Simulation summary

At the WC level, the (10-11) surface plane of rhombohedral Fe3Ni2 [R-3m] (9.9 Å thin film) shows a total magnetic moment per atom of 1.91 Bohr magnetons per atom.
At the revPBE level, hexagonal CaZn5 [P6/mmm] (remark: doubtful) shows a density of electronic states g(E) within roughly 0.4 eV on either side of the Fermi level of 0.338 states/eV per atom.
At the GGA-PBE level, the (1 0 0) surface plane of orthorhombic NbWMo [Fmm2] (8.0 Å thin film) shows a mean nearest-neighbour distance of 2.599 Å, a geometric slab thickness excluding atomic radii of 6.343 Å and a shortest interatomic distance d_min of 2.472 Å.
At the GGA-PBE level, the (100) surface of Al3As2Sb [I-4m2] (4.2 Å film) shows a mean nearest-neighbour distance of 2.461 Å, a geometric slab thickness excluding atomic radii of 3.244 Å and a shortest interatomic distance d_min of 2.411 Å.
According to PBE+D3(BJ), As substituting for Te in trigonal Te [P3121] (1 in 27) has a length of lattice vector a of 4.390 Å, a unit-cell parameter c of 5.731 Å, an average nearest-neighbor distance at the 2-coordinate dopant site of 2.710 Å and an atomic volume change ΔΩ/Ω_0 of -2.103 %.
At the GGA-PBE level, the (0 0 1) surface plane of orthorhombic Al2SiO5 [Cmcm] (9.1 Å thin film) shows an ionization potential (IP) of 8.03 eV.
At the GGA-PBE level, the (100) surface of Li2Mg [Cmcm] (9.8 Å film) shows a calculated energy band gap of 0.00 eV.
At the TPSS level, monoclinic Cd3MnZn2O6 [Cm] shows a density of electronic states g(E) within roughly 0.4 eV on either side of the Fermi level of 0.095 states/eV per atom, a spin polarization around the Fermi energy of 63.65 % and a maximum atom-resolved spin moment of 3.833 μB.
At the GGA-PBE level, the (110) surface of Ba2YTaO6 [Fm-3m] (9.0 Å film) shows an E_surf of 1.27 J/m2.
According to LDA, tetragonal Ba2CaPbO [P4/mmm] has an atomic volume of 28.0 Å³ per atom.
According to GGA-PBE, the (1 0 0) surface plane of α-ThSi2-type lanthanum disilicide [I41/amd] (10.7 Å thin film) (remark: doubtful: it includes the strain energy of another functional's geometry) has an E_surf of 1.01 J/m2.
At the GGA-PBEsol level, Sn substituting for Ge in MgCoGeO4 [Imma] (1 in 4) shows a substitution energy E_sub of 0.48 eV.